Computed values

2H-WS2 (P63/mmc), interstitial O by HSE06 → distance from the O atom to its nearest neighbour, S (charge 0) 1.47 Å